Computed values

C4 Nb1 Zr3 (R-3m), isolated Ni impurity; r2SCAN; enthalpy of dissolution per Ni atom 2.02 eV; heat of solution of nickel at its solubility limit 2.03 eV; misfit volume of Ni 8.4 Å3
ordered Ta<sub>2.5</sub>Nb<sub>0.5</sub>C<sub>2</sub> (C2/m), isolated Ni impurity; r2SCAN; enthalpy of dissolution per Ni atom 1.83 eV; heat of solution of nickel at its solubility limit 2.08 eV; misfit volume of Ni -3.7 Å3
ZnTi4N3 (P63/mmc), dilute Ni solute; r2SCAN; enthalpy of dissolution per Ni atom 0.52 eV; heat of solution of nickel at its solubility limit 1.46 eV; misfit volume of Ni -4.0 Å3
B1 Ir2 (P6<sub>3</sub>/mmc), isolated Ni impurity; r2SCAN; enthalpy of dissolution per Ni atom -0.01 eV; heat of solution of nickel at its solubility limit 0.12 eV; misfit volume of Ni -3.2 Å3
Co7 Fe1 (Fm-3m), isolated Ni impurity; r2SCAN; enthalpy of dissolution per Ni atom -0.22 eV; heat of solution of nickel at its solubility limit -0.13 eV; misfit volume of Ni -1.1 Å3